Simulation summary

At the transition-state theory on HSE06//r²SCAN+rVV10 with r²SCAN+rVV10's prefactor level, the B adatom on single-layer 1T-SnS2 (remark: the same calculation in r2SCAN+rVV10 missed its lab check on barriers; the program warned about an electronic state; may depend on the cell and k-mesh) shows a Γ_hop per path in the easiest direction at 25 °C of 3.4e-26 s⁻¹, a Γ_hop per path in the easiest direction at 100 °C of 2.1e-18 s⁻¹, a Γ_hop per path in the easiest direction at 250 °C of 1.6e-09 s⁻¹ and a Γ_hop per path in the easiest direction at 400 °C of 0.00013 s⁻¹.
At the transition-state theory on RPBE with r²SCAN+rVV10's prefactor level, a lone Cu atom adsorbed on Au(111) with both in-plane lattice constants expanded by 3% (remark: not checked against measurements; only a scale, as the barrier is under 3 kT) shows a Γ_hop per path in the easiest direction at 100 °C of 2.7e+11 s⁻¹, a Γ_hop per path in the easiest direction at 250 °C of 5.4e+11 s⁻¹ and a Γ_hop per path in the easiest direction at 400 °C of 8e+11 s⁻¹.
At the transition-state theory on r²SCAN+rVV10 with rev-vdW-DF2's prefactor level, a single S adatom on bare RuAl(110) (remark: this method missed its lab check on barriers; the program warned about an electronic state; the slab's magnetism may be an artefact) shows a Γ_hop per path in the easiest direction at 25 °C of 2.0 s⁻¹, a Γ_hop per path in the easiest direction at 100 °C of 590 s⁻¹, a Γ_hop per path in the easiest direction at 250 °C of 390000 s⁻¹ and a Γ_hop per path in the easiest direction at 400 °C of 1.4e+07 s⁻¹.
At the transition-state theory on r²SCAN+rVV10 with RPBE's prefactor level, a single Ga adatom on Ni(100) (remark: this method missed its lab check on barriers) shows a Γ_hop per path in the easiest direction at 25 °C of 1500 s⁻¹, a Γ_hop per path in the easiest direction at 100 °C of 120000 s⁻¹, a Γ_hop per path in the easiest direction at 250 °C of 1.8e+07 s⁻¹ and a Γ_hop per path in the easiest direction at 400 °C of 2.9e+08 s⁻¹.
According to transition-state theory on r²SCAN+rVV10, a single Os adatom on Cu(100) (remark: this method missed its lab check on barriers) has a Γ_hop per path in the easiest direction at 25 °C of 2.3e-05 s⁻¹, a Γ_hop per path in the easiest direction at 100 °C of 0.064 s⁻¹, a Γ_hop per path in the easiest direction at 250 °C of 550 s⁻¹ and a Γ_hop per path in the easiest direction at 400 °C of 82000 s⁻¹.
At the transition-state theory on HSE06//r²SCAN+rVV10 with r²SCAN+rVV10's prefactor level, an adsorbed Al monomer on clean HfO2(-111) (monoclinic phase) (remark: the same calculation in r2SCAN+rVV10 missed its lab check on barriers) shows a Γ_hop per path in the easiest direction at 25 °C of 0.00031 s⁻¹, a Γ_hop per path in the easiest direction at 100 °C of 0.65 s⁻¹, a Γ_hop per path in the easiest direction at 250 °C of 4100 s⁻¹ and a Γ_hop per path in the easiest direction at 400 °C of 520000 s⁻¹.
At the transition-state theory on RPBE with rev-vdW-DF2's prefactor level, a single Hf adatom on bare θ-TaN(0001), ending in Ta (remark: the same calculation in r2SCAN+rVV10 missed its lab check on barriers) shows a Γ_hop per path in the easiest direction at 25 °C of 2.7e+08 s⁻¹, a Γ_hop per path in the easiest direction at 100 °C of 1.6e+09 s⁻¹, a Γ_hop per path in the easiest direction at 250 °C of 1.2e+10 s⁻¹ and a Γ_hop per path in the easiest direction at 400 °C of 3.5e+10 s⁻¹.
At the transition-state theory on RPBE level, an isolated Na adatom on Fe(100) (remark: the same calculation in r2SCAN+rVV10 missed its lab check on barriers; only a scale, as the barrier is under 3 kT) shows a Γ_hop per path in the easiest direction at 25 °C of 1.1e+11 s⁻¹, a Γ_hop per path in the easiest direction at 100 °C of 1.9e+11 s⁻¹, a Γ_hop per path in the easiest direction at 250 °C of 3.5e+11 s⁻¹ and a Γ_hop per path in the easiest direction at 400 °C of 4.9e+11 s⁻¹.
At the transition-state theory on HSE06//r²SCAN+rVV10 level, the Cl adatom on single-layer 1T-ZrS2 (remark: the same calculation in r2SCAN+rVV10 missed its lab check on barriers; the prefactor is assumed, and may be tenfold off) shows a Γ_hop per path in the easiest direction at 25 °C of 1.1e+09 s⁻¹, a Γ_hop per path in the easiest direction at 100 °C of 7.8e+09 s⁻¹, a Γ_hop per path in the easiest direction at 250 °C of 7.9e+10 s⁻¹ and a Γ_hop per path in the easiest direction at 400 °C of 3.1e+11 s⁻¹.
At the transition-state theory on PBEsol with r²SCAN+rVV10's prefactor level, a single Mn adatom on graphene under 3% of biaxial tension (remark: the same calculation in r2SCAN+rVV10 missed its lab check on barriers; a closer site of lower spin may have been missed) shows a Γ_hop per path in the easiest direction at 25 °C of 2.4e+10 s⁻¹ and a Γ_hop per path in the easiest direction at 100 °C of 6.2e+10 s⁻¹.
According to transition-state theory on PBEsol, the S monomer on monolayer MoTe2 (remark: the same calculation in r2SCAN+rVV10 missed its lab check on barriers; the prefactor is assumed, and may be tenfold off) has a Γ_hop per path in the easiest direction at 25 °C of 1.3e-05 s⁻¹, a Γ_hop per path in the easiest direction at 100 °C of 0.058 s⁻¹, a Γ_hop per path in the easiest direction at 250 °C of 910 s⁻¹ and a Γ_hop per path in the easiest direction at 400 °C of 210000 s⁻¹.
According to transition-state theory on PBEsol with r²SCAN+rVV10's prefactor, a lone Al atom adsorbed on Mo(110) with both in-plane lattice constants expanded by 1.5% (remark: not checked against measurements) has a Γ_hop per path in the easiest direction at 25 °C of 56000 s⁻¹, a Γ_hop per path in the easiest direction at 100 °C of 2.1e+06 s⁻¹, a Γ_hop per path in the easiest direction at 250 °C of 1.4e+08 s⁻¹ and a Γ_hop per path in the easiest direction at 400 °C of 1.4e+09 s⁻¹.